cubic molybdenum silicide (Mo3Si) (space group Pm-3n, No. 223), interstitial Cu (Cu_i) diffusion; PBEsol on r2SCAN geometries (remark: not checked against measurements); Em (3D) 0.27 eV; highest saddle-point energy along the Cu diffusion path relative to bulk Cu 6.26 eV
cubic OsAl intermetallic (space group Pm-3m, No. 221), vacancy-mediated Y diffusion, on Al's site, paired with a vacancy of Al; PBEsol on r2SCAN geometries (remark: not checked against measurements; an upper bound; activation energies built on it missed their lab check); Em (3D) 4.33 eV; highest saddle-point energy for solute jumps, relative to the most stable solute–vacancy pair 3.26 eV
hexagonal tantalum nitride (TaN) (space group P-6m2, No. 187), interstitial Cd (Cd_i) diffusion; PBEsol on r2SCAN geometries (remark: not checked against measurements; a lower, disordered structure isn't counted); activation energy for migration within the (001) plane 2.14 eV; upper-bound activation energy for migration in three dimensions 3.80 eV; highest saddle-point energy along the Cd diffusion path relative to bulk Cd 17.37 eV
diffusion of the pair of substitutional Cu and a vacancy on Ni sites along the (011) twin boundary in MnP-type NiSi; RPBE (remark: not checked against measurements); Em along [100] 2.19 eV; Em along [01-1] 2.19 eV; minimum migration barrier over directions, relative to the bulk value -0.11 eV; migration barrier in the easiest direction minus the bulk's, plus the segregation energy -0.56 eV
cubic PtAl2 intermetallic (space group Fm-3m, No. 225), vacancy-mediated Sc diffusion, on Al's site, paired with a vacancy of Al; RPBE on r2SCAN geometries (remark: not checked against measurements; activation energies built on it missed their lab check); Em (3D) 0.89 eV; highest saddle-point energy for solute jumps, relative to the most stable solute–vacancy pair 0.39 eV
orthorhombic rhodium silicide (RhSi) (space group Pnma, No. 62), vacancy-mediated Li diffusion, on Si's site, paired with a vacancy of Si, axes b < a < c; optB86b-vdW on r2SCAN geometries (remark: not checked against measurements; activation energies built on it missed their lab check); Em along [010] 0.69 eV; upper-bound activation energy for migration in three dimensions 1.68 eV; highest saddle-point energy for solute jumps, relative to the most stable solute–vacancy pair 0.36 eV
diffusion of the pair of substitutional Cr and a vacancy on Ni sites in bulk CsCl-type NiAl; r²SCAN (remark: not checked against measurements); activation barrier for migration 2.91 eV
cubic tantalum carbide (TaC) (space group Fm-3m, No. 225), vacancy-mediated Y diffusion, on Ta's site, paired with a vacancy of Ta; RPBE on r2SCAN geometries (remark: not checked against measurements; activation energies built on it missed their lab check); Em (3D) 5.18 eV; highest saddle-point energy for solute jumps, relative to the most stable solute–vacancy pair 4.61 eV
hexagonal titanium boride (TiB2) (space group P6/mmm, No. 191), vacancy-mediated Mg diffusion, on Ti's site, paired with a vacancy of Ti; r²SCAN (remark: not checked against measurements; activation energies built on it missed their lab check); activation energy for migration within the (001) plane 5.65 eV; upper-bound activation energy for migration in three dimensions 8.66 eV; highest saddle-point energy for solute jumps, relative to the most stable solute–vacancy pair 2.76 eV
cubic nickel silicide (Ni3Si) (space group Pm-3m, No. 221), interstitial Ru (Ru_i) diffusion; PBEsol on r2SCAN geometries (remark: not checked against measurements; a lower path may be missing); activation energy for migration within the (001) plane 1.17 eV; upper-bound activation energy for migration in three dimensions 1.46 eV; highest saddle-point energy along the Ru diffusion path relative to bulk Ru 5.64 eV; migration barrier for purely interstitial diffusion, without occupying a host lattice site 1.32 eV
B1 MgO, interstitial Fe (Fe_i) diffusion, path: the lowest for long-range travel, charge +2; HSE06 (remark: not checked against measurements); migration energy ΔEm 0.26 eV
hexagonal titanium aluminum carbide (Ti2AlC) (space group P6_3/mmc, No. 194), vacancy-mediated Sn diffusion, on Al's site, paired with a vacancy of Al; optB86b-vdW on r2SCAN geometries (remark: not checked against measurements; activation energies built on it missed their lab check); activation energy for migration within the (001) plane 0.82 eV; highest saddle-point energy for solute jumps, relative to the most stable solute–vacancy pair 0.76 eV